Calculated properties

rev-vdW-DF2 run on decomposition of adsorbed CH2CNCH2 to adsorbed CH2CN and adsorbed CH2 on the Cu(111) surface finished: d(N–C) at the transition state for the bond being cleaved = 2.10 Å, magnitude of the imaginary vibrational wavenumber at the saddle point, slab kept rigid = 381 1/cm, Bader charge on the adsorbate in the transition state (net) = -0.52 e, zero-point vibrational energy correction to the forward reaction barrier = -0.14 eV
rev-vdW-DF2 run on *NCCN → *CCN + *N over Rh(111) finished: d(N–C) at the transition state for the bond being cleaved = 1.77 Å, magnitude of the imaginary vibrational wavenumber at the saddle point, slab kept rigid = 420 1/cm, Bader charge on the adsorbate in the transition state (net) = -0.90 e, zero-point vibrational energy correction to the forward reaction barrier = -0.06 eV
rev-vdW-DF2 run on bond scission of adsorbed CH3NCN that gives CH3N* and CN* on the Si-terminated (111) surface of CoSi2 finished: d(N–C) at the transition state for the bond being cleaved = 1.96 Å, magnitude of the imaginary vibrational wavenumber at the saddle point, slab kept rigid = 251 1/cm, Bader charge on the adsorbate in the transition state (net) = -2.25 e, zero-point vibrational energy correction to the forward reaction barrier = -0.07 eV
rev-vdW-DF2 run on CNC(CH2)NC* → CH2CNC* + CN* on Co/Si-terminated CoSi(100) finished: d(N–C) at the transition state for the bond being cleaved = 2.01 Å, magnitude of the imaginary vibrational wavenumber at the saddle point, slab kept rigid = 304 1/cm, Bader charge on the adsorbate in the transition state (net) = -1.11 e, zero-point vibrational energy correction to the forward reaction barrier = -0.10 eV
rev-vdW-DF2 run on CH2NCH* → CH2* + HCN* on Hf/N-terminated HfN(100) (remark: the program warned about an electronic state) finished: d(N–C) at the transition state for the bond being cleaved = 1.93 Å, magnitude of the imaginary vibrational wavenumber at the saddle point, slab kept rigid = 440 1/cm, Bader charge on the adsorbate in the transition state (net) = -1.62 e, zero-point vibrational energy correction to the forward reaction barrier = -0.08 eV
rev-vdW-DF2 run on decomposition of adsorbed CHNC(CH3)NC to adsorbed CH3CNCH and adsorbed CN on the Ir(111) surface finished: d(N–C) at the transition state for the bond being cleaved = 2.05 Å, magnitude of the imaginary vibrational wavenumber at the saddle point, slab kept rigid = 354 1/cm, Bader charge on the adsorbate in the transition state (net) = -0.60 e, zero-point vibrational energy correction to the forward reaction barrier = -0.09 eV
rev-vdW-DF2 run on CH3N(C)CH2CH2N(CH)CH3* → CH3N(C)CH2CH2NCH3* + CH* on Al/Ni-terminated NiAl(110) finished: d(N–C) at the transition state for the bond being cleaved = 2.14 Å, magnitude of the imaginary vibrational wavenumber at the saddle point, slab kept rigid = 204 1/cm, Bader charge on the adsorbate in the transition state (net) = -2.02 e, zero-point vibrational energy correction to the forward reaction barrier = -0.09 eV
rev-vdW-DF2 run on CH2NC(ads) → CH2(ads) + CN(ads) on ε-TaN(10-11) (N termination) finished: d(N–C) at the transition state for the bond being cleaved = 2.11 Å, magnitude of the imaginary vibrational wavenumber at the saddle point, slab kept rigid = 277 1/cm, Bader charge on the adsorbate in the transition state (net) = -1.76 e, zero-point vibrational energy correction to the forward reaction barrier = -0.09 eV
rev-vdW-DF2 run on the reaction NCCN* → CCN* + N* on Ru(10-15) finished: d(N–C) at the transition state for the bond being cleaved = 1.94 Å, magnitude of the imaginary vibrational wavenumber at the saddle point, slab kept rigid = 501 1/cm, Bader charge on the adsorbate in the transition state (net) = -1.88 e, zero-point vibrational energy correction to the forward reaction barrier = -0.08 eV
rev-vdW-DF2 run on CH3N(C)CH2* → CH3NC* + CH2* on Al/Co-terminated CoAl(110) (remark: the program warned about an electronic state) finished: d(N–C) at the transition state for the bond being cleaved = 1.96 Å, magnitude of the imaginary vibrational wavenumber at the saddle point, slab kept rigid = 505 1/cm, Bader charge on the adsorbate in the transition state (net) = -1.12 e, zero-point vibrational energy correction to the forward reaction barrier = -0.11 eV
rev-vdW-DF2 run on decomposition of adsorbed CH3N(C)CHCN(C)CH3 to adsorbed CH3N(C)CHC and adsorbed CH3NC on the Co(0001) surface finished: d(N–C) at the transition state for the bond being cleaved = 1.89 Å, magnitude of the imaginary vibrational wavenumber at the saddle point, slab kept rigid = 354 1/cm, Bader charge on the adsorbate in the transition state (net) = -1.21 e, zero-point vibrational energy correction to the forward reaction barrier = -0.09 eV
rev-vdW-DF2 run on bond scission of adsorbed CH2CNCH2 that gives CH2CN* and CH2* on the Si-terminated (111) surface of NiSi2 finished: d(N–C) at the transition state for the bond being cleaved = 2.03 Å, magnitude of the imaginary vibrational wavenumber at the saddle point, slab kept rigid = 380 1/cm, Bader charge on the adsorbate in the transition state (net) = -1.06 e, zero-point vibrational energy correction to the forward reaction barrier = -0.09 eV
rev-vdW-DF2 run on decomposition of adsorbed CH3N(C)CH2CNC to adsorbed CH3N(C)CH2C and adsorbed CN on the Ni(111) surface finished: d(N–C) at the transition state for the bond being cleaved = 1.83 Å, magnitude of the imaginary vibrational wavenumber at the saddle point, slab kept rigid = 422 1/cm, Bader charge on the adsorbate in the transition state (net) = -0.99 e, zero-point vibrational energy correction to the forward reaction barrier = -0.06 eV